Simulation summary

We ran PBE0-D3(BJ)/SMD//B3LYP-D4 on hydrolytic cleavage of the germanium–oxygen bond of the GeO₂ model compound Ge(OH)₃-OGe(OH)₃ by H2O in an aqueous medium (2 further explicit waters, in pure water, associative path) (remark: this method missed its lab check) and found that its Gibbs free energy barrier at 25 °C (largest rise from the reactants or any preceding minimum) is 54.5 kJ mol⁻¹ and its log10 of the per-bond transition state theory rate in s⁻¹ at 25 °C in pure H2O is 3.2.
When the aqueous cleavage of the Si-C bond of Si(OH)-CH2 at a corner of the cage Si4(CH2)6, whose other corners bear H (a cluster model of SiC) by water (3 further explicit waters, in pure water, dissociative path) is calculated with r²SCAN-D4/SMD//B3LYP-D4 (remark: this method missed its lab check), the Gibbs free energy barrier at 25 °C (largest rise from the reactants or any preceding minimum) is 182.8 kJ mol⁻¹ and the log10 of the per-bond transition state theory rate in s⁻¹ at 25 °C in pure H2O is -19.2.
When the aqueous oxidation of the Si-Si bond of SiH(OH)-SiH2 in the ring SiH(OH)(SiH2)5 (a cluster model of amorphous silicon) by HO2⁻ (3 further explicit waters, etchant at 1 mol/L, multistep oxidation) is calculated with r²SCAN-D4/SMD//B3LYP-D4 (remark: this method missed its lab check), the Gibbs free energy barrier at 25 °C (largest rise from the reactants or any preceding minimum) is 38.2 kJ mol⁻¹ and the per-bond log10 TST rate (rate in s⁻¹) for 1 M etchant at T = 25 °C is 6.1.
When the aqueous oxidation of the Ge-Ge bond of Ge(OGeH3)(GeH3)2-GeH3 (a cluster model of germanium under its native oxide) by HO2⁻ (3 further explicit waters, etchant at 1 mol/L, multistep oxidation) is calculated with ωB97M-V/SMD//B3LYP-D4 (remark: this method missed its lab check; ωB97M-V's barriers for Ge and SiGe are far above those from measured etch rates), the Gibbs free energy barrier at 25 °C (largest rise from the reactants or any preceding minimum) is 80.0 kJ mol⁻¹, the per-bond log10 TST rate (rate in s⁻¹) for 1 M etchant at T = 25 °C is -1.2 and the log10 of the dilute-limit bimolecular TST rate constant per bond in M⁻¹ s⁻¹ at 25 °C is -1.2.
When the aqueous cleavage of the Si-O bond of Si(OH)3-OH by water (helped by ethylenediamine) (3 further explicit waters, etchant at 1 mol/L, an alternative to the lowest path found, associative path) is calculated with LC-ωPBE-D3(BJ)/SMD//B3LYP-D4 (remark: this method missed its lab check), the Gibbs free energy barrier at 25 °C (largest rise from the reactants or any preceding minimum) is 57.5 kJ mol⁻¹.
We ran ωB97M-V/C-PCM//B3LYP-D4 on Si(SiH₃)₃-Cl + OH⁻ (Si-Cl cleavage in water, cluster model of halogen-etched Si) (4 further explicit waters, etchant at 1 mol/L, an alternative to the lowest path found, direct path with no adduct) (remark: this method missed its lab check; rough, as a constrained structure stands in for a saddle) and found that its Gibbs free energy barrier at 25 °C (largest rise from the reactants or any preceding minimum) is 33.9 kJ mol⁻¹.
We ran PBE0-D3(BJ)/SMD//B3LYP-D4 on the wet chemical oxidation of the Ge-Si bond in SiGe (cluster model Ge(SiH₃)F₂-SiH₃) by HO₂⁻ in water (3 further explicit waters, etchant at 1 mol/L, a third alternative to the lowest path found, multistep oxidation) (remark: this method missed its lab check; rough, as a constrained structure stands in for a saddle; ωB97M-V's barriers for Ge and SiGe are far above those from measured etch rates) and found that its Gibbs free energy barrier at 25 °C (largest rise from the reactants or any preceding minimum) is 65.5 kJ mol⁻¹.
When the aqueous cleavage of the In-N bond of In(NH2)2(NH3)-NHIn(NH2)2(NH3) (a cluster model of InN) by HF2⁻ (3 further explicit waters, etchant at 1 mol/L, a path on which the metal first binds the new group) is calculated with LC-ωPBE-D3(BJ)/SMD//B3LYP-D4 (remark: this method missed its lab check; the metal has fewer neighbors than in many solids, so may react far more easily than its film; the metal may hold too few waters; ωB97M-V's barriers on metals are below measured ones; forms with a further bridge, which can be much lower, were left out), the Gibbs free energy barrier at 25 °C (largest rise from the reactants or any preceding minimum) is 53.5 kJ mol⁻¹ and the per-bond log10 TST rate (rate in s⁻¹) for 1 M etchant at T = 25 °C is 3.4.
We ran LC-ωPBE-D3(BJ)/SMD//B3LYP-D4 on hydrolytic cleavage of the gallium–nitrogen bond of the GaN model compound GaCl₂(H₂O)-NHGa(OH)₂(H₂O) by H2O in an aqueous medium (3 further explicit waters, in pure water, hydrolysis) (remark: this method missed its lab check; the metal has fewer neighbors than in many solids, so may react far more easily than its film; the metal may hold too few waters; ωB97M-V's barriers on metals are below measured ones; forms with a further bridge, which can be much lower, were left out) and found that its Gibbs free energy barrier at 25 °C (largest rise from the reactants or any preceding minimum) is 58.6 kJ mol⁻¹ and its log10 of the per-bond transition state theory rate in s⁻¹ at 25 °C in pure H2O is 2.5.
We ran DLPNO-CCSD(T)/CBS//B3LYP-D4 plus ωB97M-V/SMD solvation on HF₂⁻-induced Si-H bond rupture in the SiH(CH₃)₂-H cluster of hydrogen-rich SiC or SiCO in water (3 further explicit waters, etchant at 1 mol/L, direct path with no adduct) (remark: this method missed its lab check) and found that its Gibbs free energy barrier at 25 °C (largest rise from the reactants or any preceding minimum) is 91.2 kJ mol⁻¹ and its per-bond log10 TST rate (rate in s⁻¹) for 1 M etchant at T = 25 °C is -3.2.
When NH₄⁺-assisted cleavage by F⁻ of the Si–O bond in a Si(OSiH₃)₂(OH)-OH cluster representing SiO₂ in water (3 further explicit waters, etchant at 1 mol/L, its parts already together, associative path) is calculated with LC-ωPBE-D3(BJ)/SMD//B3LYP-D4 (remark: this method missed its lab check), the Gibbs free energy barrier at 25 °C (largest rise from the reactants or any preceding minimum) is 67.9 kJ mol⁻¹ and the log10 of the Eyring rate constant per bond (s⁻¹) at 25 °C and 1 M preassociated etchant is 0.9.
We ran ωB97M-V/C-PCM//B3LYP-D4 on the aqueous cleavage of the In-O bond of In(OH)2(H2O)-OSn(OH)3 (a cluster model of an oxide of In, Ga, Zn or Sn, such as IGZO or ITO) by HF with H3O⁺ (3 further explicit waters, etchant at 1 mol/L, its parts already together, a path on which the metal first binds the new group) (remark: this method missed its lab check; the metal has fewer neighbors than in many solids, so may react far more easily than its film; the metal may hold too few waters; ωB97M-V's barriers on metals are below measured ones; forms with a further bridge, which can be much lower, were left out) and found that its Gibbs free energy barrier at 25 °C (largest rise from the reactants or any preceding minimum) is 41.7 kJ mol⁻¹ and its log10 of the Eyring rate constant per bond (s⁻¹) at 25 °C and 1 M preassociated etchant is 5.5.